Simulation summary

Q: What does rev-vdW-DF2 give for Ti(CH3CH(CH3)OH)(CH3CH(CH3)O)(NH) adsorbed on N/Ti-terminated TiN(100) (remark: some starts fell apart, so it may be short-lived)?
A: The Bader net charge Q_ads is -0.21 e, the work function change upon adsorption at one adsorbate per 1.34 nm² is -0.42 eV and the maximum harmonic vibrational wavenumber of the adsorbate is 3419 1/cm.